Simulation summary

When monoclinic W6Ta5Hf (C2/m, #12) is calculated with r2SCAN+SOC, the density of states within about 0.4 eV of the Fermi level is 0.876 states/eV per atom.